Calculated properties

Compound & Case & Functional & Remark & Threshold defect concentration (lowering the lattice thermal conductivity at 300 K by 10%) [cm⁻³] & Threshold defect concentration (lowering the lattice thermal conductivity at 300 K by 50%) [cm⁻³] \\
\hline
beta-Si3N4 & hafnium substituting for silicon, defects of charge -2, no scattering by free electrons or holes, mean over crystal directions & HSE06 (partly with r²SCAN force constants) + T-matrix and Boltzmann transport & the same calculation in r2SCAN missed its lab check on dopants that give free carriers; the defect's scattering is probably a little low; this method makes the pure crystal's conductivity far too high; a defect's relative effect may be much too large & 1.2e+18 & 1.9e+19 \\
4H-SiC & barium substituting for carbon, polytype 4H, C h-site, defect charge +2, spin 2S = 2, no carrier-phonon scattering, orientational average & HSE06 (partly with r²SCAN force constants) + T-matrix and Boltzmann transport & the same calculation in r2SCAN missed its lab check on dopants that give free carriers; the defect's scattering is probably a little low; leaves out scattering by the defect's spin or reorientation; from a small supercell, whose images affect the defect strongly & 1.9e+18 & 3e+19 \\
zinc blende Ge0.5Si0.5 & tungsten substituting for silicon, modeled as ordered, net defect charge -1 e, total spin 1/2, scattering by free carriers omitted & HSE06 (partly with r²SCAN force constants) + T-matrix and Boltzmann transport & the same calculation in r2SCAN missed its lab check on dopants that give free carriers; leaves out scattering by the defect's spin or reorientation; from a small supercell, whose images affect the defect strongly; the real, disordered material conducts heat much less well; the force constants are rough & 9.3e+17 & 2e+19 \\
GaN & boron at an interstitial site, defects of charge +1, no scattering by free electrons or holes, mean over crystal directions & HSE06 (partly with r²SCAN force constants) + T-matrix and Boltzmann transport & the same calculation in r2SCAN missed its lab check on dopants that give free carriers; the defect's scattering is probably a little low & 8.2e+18 & 1.2e+20 \\
corundum (Al2O3) & hydrogen substituting for oxygen, q = -2, S = 1/2, H relaxed into an interstitial-vacancy-like geometry, no electron-phonon scattering, orientational average & HSE06 (partly with r²SCAN force constants) + T-matrix and Boltzmann transport & the same calculation in r2SCAN missed its lab check on dopants that give free carriers; the defect's scattering is probably a little low; leaves out scattering by the defect's spin or reorientation & 1.6e+19 & 2.3e+20 \\
zinc blende BAs & molybdenum substituting for boron, uncharged, spin magnetic moment 1 μB & r²SCAN + T-matrix and Boltzmann transport & this method missed its lab check; leaves out scattering by the defect's spin or reorientation; rough, as its electronic state depends on the k-points & 4e+17 & 4.3e+18 \\